Simulation summary

Formula	Case	Theory	Remark	+2/0 transition level above the VBM of bixbyite In₂O₃ [eV]
an O vacancy near the interface of amorphous Al2O3 on bixbyite In2O3(001)	0.0 Å into the bixbyite In2O3 from interface 1	TASK	one site in one model; the same calculation in HSE06 missed its lab check	1.67